| Formula | Case | Method | Remark | Result |
|---|---|---|---|---|
| amorphous SiO$_{2}$ with 4.1 OH per 100 Å² of surface | reaction O-H* + Ru(tmm)(CO)3 → O-Ru(CO)3(tmm·H)* (Ru(tmm)(CO)3 = tricarbonyl(trimethylenemethane)ruthenium) at a full inhibitor layer of acetic acid (bound by AcOH + OH* → C2H3O2* + H2O; 3.4 per nm²), less one molecule per cell,, 1.45 nm² of surface per supercell | HSE06-D3(BJ)//r2SCAN+rVV10 | not checked against measurements; one patch of a glass that a learned potential made; the slab has a lower form | ΔE‡ relative to the separated reactants 0.77 eV; energy barrier with respect to the adsorbed state 1.42 eV; transition-state energy difference between the inhibited and uninhibited surfaces (inhibited − uninhibited, each at its best site) 0.65 eV; reaction energy from the separated reactants to the adsorbed products -0.39 eV |
| amorphous InGaZnO$_{4}$ cooled from the melt at 270 K/ps | O atom (bonded to 2 In and 1 Ga; 3.90 Å from the defect) at an O vacancy holding one H (charge +1; as H on metal; the missing O was bonded to 1 In and 2 Zn; nearest metals Zn at 1.8 Å, In at 2.2 Å, Zn at 2.3 Å, In at 2.8 Å and Ga at 3.1 Å) | LAK on r2SCAN geometries | such values missed their lab check; a learned potential made the glass; includes a lasting rearrangement of the glass | ¹⁷O quadrupolar coupling constant C_Q 3.52 MHz |